DFT results

## Ru2Al3 (I4/mmm), Pb substituting for Al (next to 9 Al and 5 Ru), 1 in 15
PBEsol results
ΔE_sub: 2.85 eV

## D023 hafnium trialuminide, Ta-for-Hf substitution, 1 in 10
r2SCAN+SOC results
remark: doubtful: it includes the strain energy of another functional's geometry
ΔE_sub: 0.69 eV